crystal, space group, functional, remark, alloy formation enthalpy from the C2/m parent compounds InGa2Se3 and InAl2Se3 [meV/atom]
InAlGaSe3, "Cm, No. 8", r2SCAN+rVV10, doubtful: it includes the strain energy of another functional's geometry, -4.667